{"compound": "monoclinic calcium dysprosium ruthenium oxide (Ca2DyRuO6)", "space_group": "C2/m", "system": "(111)-oriented surface", "method": "band alignment (HSE06, as a correction to r2SCAN+rVV10)", "remark": "about 0.8 eV more on a face of like energy; 4f levels left out", "electron injection barrier from InP at the most stable face (HSE06) [eV]": 0.30}